r²SCAN run on Au3Sn3Bi (space group R-3), (0001) surface, 12.1 Å film finished: density of states within about 0.2 eV of the Fermi level = 0.554 states/eV per atom